* U-Au-Al compound UAu2Al2 (Cmme): HSE03 (remark: not the ground state) DOS within ~0.2 eV of EF 0.503 states/eV per atom, spin polarisation near the Fermi level 13.90 %, maximum local spin moment 2.724 μB
* TiNiAl2 (Cmcm), (001) surface, 6.2 Å film: DFT-PBEsol DOS within ~0.2 eV of EF 1.158 states/eV per atom
* ordered Fe2Ga0.5Al2.5(110) (P4/mmm), 4.1 Å film: PBEsol+SOC DOS within ~0.2 eV of EF 0.681 states/eV per atom, maximum local spin moment 2.144 μB, maximum absolute m_orb over all atomic sites 0.068 μB
* Ru-Co-Ni compound Ru3Co2Ni2 (R-3m), (10-11) surface, 8.9 Å film: DFT-PBEsol DOS within ~0.2 eV of EF 1.647 states/eV per atom, spin polarisation near the Fermi level -15.10 %, maximum local spin moment 1.529 μB
* Ca-Mg-Cu compound Ca2MgCu4 (I4/mcm), (101) surface, 12.0 Å film: DFT-HSE06 DOS within ~0.2 eV of EF 0.391 states/eV per atom
* Ca2Pd2Au3 (C2/m), (001) surface, 19.2 Å film: OFR2 DOS within ~0.2 eV of EF 0.340 states/eV per atom
* Ta2WGe6 (tantalum tungsten germanide) (C222), (001) surface, 20.1 Å film: SCAN+rVV10 DOS within ~0.2 eV of EF 0.480 states/eV per atom
* Ni7Zn3 (C2/m), (100) surface, 12.4 Å film: HSE12s (remark: doubtful: the run may have ended in a false, metastable or unconverged electronic or spin state) DOS within ~0.2 eV of EF 0.204 states/eV per atom, spin polarisation near the Fermi level 2.16 %, maximum local spin moment 1.032 μB
* V-Ru compound V3Ru (Cmcm), (001) surface, 8.4 Å film: DFT-HSE06 DOS within ~0.2 eV of EF 0.747 states/eV per atom
* Ni-Al compound NiAl5 (P4/mmm), (110) surface, 5.9 Å film: HISS (remark: doubtful) DOS within ~0.2 eV of EF 0.325 states/eV per atom
* Fe2Ge, (110) film, about 11 Å thick, with Mn for the outermost Fe: DFT-HSE06 DOS within ~0.2 eV of EF 0.301 states/eV per atom, spin polarisation near the Fermi level -6.51 %, maximum local spin moment 3.871 μB
* Ta-W-Mo compound Ta2WMo6 (C2/m), (110) surface, 8.4 Å film: DFT-PBEsol DOS within ~0.2 eV of EF 0.856 states/eV per atom
* Ti-Ta-Zn compound Ti2Ta2Zn (Fmmm), (010) surface, 8.7 Å film: DFT-HSE06 DOS within ~0.2 eV of EF 0.797 states/eV per atom
* NbPdSi (niobium palladium silicide) (Pnma), (010) surface, 3.7 Å film: r²SCAN+D3(BJ)-ATM DOS within ~0.2 eV of EF 0.708 states/eV per atom
* Ta-Mo-Ni compound Ta5Mo4Ni (P4/mmm), (110) surface, 9.0 Å film: DFT-HSE06 DOS within ~0.2 eV of EF 0.548 states/eV per atom
* YRu2Ge2 (yttrium ruthenium germanide) (I4/mmm), (100) surface, 8.4 Å film: BEEF-vdW DOS within ~0.2 eV of EF 0.857 states/eV per atom
* BaNi2Si (barium nickel silicide), thin (100)-oriented layer, about 10 Å thick: optPBE-vdW DOS within ~0.2 eV of EF 0.598 states/eV per atom
* Fe-Co-Ni compound FeCoNi4 (Pmm2), (110) surface, 6.0 Å film: HISS DOS within ~0.2 eV of EF 0.274 states/eV per atom, maximum local spin moment 3.403 μB
* Sc4Te4Se (C2/m), (110) surface, 11.3 Å film: DFT-PBEsol DOS within ~0.2 eV of EF 0.533 states/eV per atom
* GaInNAs (Cm): DFT-HSE06 DOS within ~0.2 eV of EF 0.070 states/eV per atom
* Rh-Ni-Cu compound RhNi4Cu4 (I4/mmm), (100) surface, 7.6 Å film: r²SCAN+rVV10 DOS within ~0.2 eV of EF 0.722 states/eV per atom, spin polarisation near the Fermi level -60.09 %, maximum local spin moment 0.930 μB
* ordered TiIn0.5Al0.5(110) (P4/mmm), 6.1 Å film: WC DOS within ~0.2 eV of EF 1.284 states/eV per atom
* Ba-Mg-Zn compound Ba3Mg2Zn (P4/mmm), (110) surface, 11.6 Å film: HSEsol (remark: doubtful) DOS within ~0.2 eV of EF 0.957 states/eV per atom
* Ru-Ir-Ni-Al compound Ru4IrNiAl4 (P4mm): DFT (LDA) DOS within ~0.2 eV of EF 0.820 states/eV per atom
* MgGa2 (I4/mmm): DFT-r2SCAN DOS within ~0.2 eV of EF 0.359 states/eV per atom, average Fermi velocity 11.96 10⁵ m/s
* HfTiNiSi3 (hafnium titanium nickel silicide) (Amm2), (010) surface, 3.7 Å film: DFT-PBEsol DOS within ~0.2 eV of EF 0.771 states/eV per atom, spin polarisation near the Fermi level 9.05 %, maximum local spin moment 0.797 μB
* Rh-Pt-Pd compound RhPt5Pd4 (P4/mmm): r²SCAN-L DOS within ~0.2 eV of EF 1.842 states/eV per atom
* Fe-Ir-Ga compound FeIr3Ga2 (P4/mmm), (101) surface, 8.5 Å film: DFT-r2SCAN DOS within ~0.2 eV of EF 0.487 states/eV per atom, spin polarisation near the Fermi level -17.58 %, maximum local spin moment 3.360 μB
* La2RuSi (R3m): DFT-r2SCAN DOS within ~0.2 eV of EF 0.910 states/eV per atom, average Fermi velocity 2.371 10⁵ m/s
* Cu5Si (pentacopper silicide) (P-62m): HSE12s DOS within ~0.2 eV of EF 0.256 states/eV per atom
* ScTiP (scandium titanium phosphide) (P4/nmm), (100) surface, 13.0 Å film: rev-vdW-DF2 DOS within ~0.2 eV of EF 1.110 states/eV per atom
* Hf-In compound Hf2In5, thin (100)-oriented layer, about 10 Å thick: HSE12 DOS within ~0.2 eV of EF 0.499 states/eV per atom